First-principles data

Formula & Space group & Theory & Result \\
\hline
tetragonal Al$_{2}$Ge & P4/nmm & r2SCAN & ρ$_{calc}$ 4.07 g cm⁻³; formation energy with respect to competing phases 180 meV per atom; crystal binding energy relative to isolated atoms 3.51 eV atom⁻¹; total density of states (TDOS) at E$_{F}$ 0.40 per eV per atom \\
tetragonal InSi$_{2}$Sb & I$\bar{4}$2d & r2SCAN+rVV10 & ρ$_{calc}$ 4.48 g cm⁻³; formation energy with respect to competing phases 316 meV per atom; crystal binding energy relative to isolated atoms 3.55 eV atom⁻¹ \\